Calculated properties

* wurtzite GaN (P63mc), Ca on Ga's site next to a vacancy of N, charge +1, spin 1/2, about Cs symmetry, nucleus: Ga with 4 N at 1.92 to 1.98 Å, 3.02 Å from the atom with the most spin, mean of 2 alike: DFT-HSE06 (remark: rough, as it's sensitive to the k-mesh; the isotropic part lacks core polarization) ⁶⁹Ga principal hyperfine coupling constant (smallest in magnitude) 21.6 MHz, gallium-69 hyperfine parameter along the principal axis of second-strongest coupling 22.0 MHz, gallium-69 hyperfine parameter along the principal axis of strongest coupling 27.6 MHz